Zr3Si [P42/n] by r²SCAN => shortest Zr–Si bond length 2.75 Å
Cu2Mn3Ti(PO4)6 [P1] by r2SCAN+U => shortest P–O bond length 1.49 Å, shortest Mn–O bond length 1.83 Å, shortest Ti–O bond length 1.85 Å, shortest Cu–O bond length 1.94 Å
YbMgNi4 [F-43m] by r²SCAN => distance between nearest nickel atoms 2.43 Å, shortest Mg–Ni bond length 2.86 Å, shortest Yb–Ni bond length 2.87 Å
KGa3I8 [C2/m] by r2SCAN+rVV10 => shortest Ga–I bond length 2.54 Å, shortest K–I bond length 3.56 Å
Ca2MgNpO6 [P21/c] by r2SCAN+U => shortest Np–O bond length 2.06 Å, shortest Mg–O bond length 2.10 Å, shortest Ca–O bond length 2.33 Å
LiAcPH [P4/nmm] by r²SCAN => shortest Ac–H bond length 2.59 Å, shortest Li–P bond length 2.59 Å
NiIrPt [P4mm] by r²SCAN => shortest Ni–Ir bond length 2.59 Å, shortest Ni–Pt bond length 2.62 Å, distance between nearest iridium atoms 2.67 Å
La2Au3GaAl4 [P-4m2] by r²SCAN => shortest Au–Al bond length 2.52 Å, shortest Ga–Al bond length 2.62 Å, shortest La–Al bond length 3.34 Å
K2MoO3(C2O4)·H2O [P21/c] by r2SCAN+U+rVV10 => shortest H–O bond length 0.97 Å, shortest C–O bond length 1.23 Å, shortest Mo–O bond length 1.73 Å, shortest K–O bond length 2.72 Å
CoPO4 [I-4] by r2SCAN+U => shortest P–O bond length 1.54 Å, shortest Co–O bond length 1.85 Å
C16H18Br2N2NiO2S4 [P-1] by r2SCAN+rVV10 => shortest H–C bond length 1.08 Å, shortest C–O bond length 1.33 Å, shortest N–C bond length 1.34 Å, distance between nearest carbon atoms 1.39 Å, shortest C–S bond length 1.69 Å, shortest C–Br bond length 1.89 Å
Rh2NbSi [P4/mmm] by r²SCAN => shortest Rh–Si bond length 2.46 Å, distance between nearest niobium atoms 2.83 Å
CuAgAuZn2 [Cmcm] by r²SCAN => shortest Cu–Zn bond length 2.65 Å, shortest Au–Zn bond length 2.67 Å, shortest Ag–Zn bond length 2.74 Å
LiTlVI6 [C2] by r2SCAN+U+rVV10 => shortest V–I bond length 2.76 Å, shortest Li–I bond length 2.88 Å, shortest Tl–I bond length 3.18 Å
K4ZnAs2 [R-3m] by r2SCAN+rVV10 => shortest Zn–As bond length 2.28 Å, shortest K–As bond length 3.29 Å
BaLaAuSe3 [P21/m] by r2SCAN+rVV10 => shortest Au–Se bond length 2.66 Å, shortest La–Se bond length 2.96 Å, shortest Ba–Se bond length 3.30 Å